Calculated properties

Crystal & System & Functional & Remark & Hf 4f core-level shift relative to the mean binding energy inside the defect-free monoclinic HfO$_2$ [eV] \\
\hline
m-HfO$_2$(001)/a-SiO$_2$ heterostructure & Hf atom (bonded to 7 O at 2.06 to 2.25 Å; 2.7 Å from the defect's centre; 4.1 Å into the monoclinic HfO2 from the interface) at interstitial H (charge +1; 5.6 Å into the monoclinic HfO2 from the interface) in a stack & r2SCAN ΔSCF on HSE06 geometries & atoms' shifts narrowly missed their lab check; one small model of the interface; the frozen core made Hf's shifts 21% too large in test molecules & 0.43 \\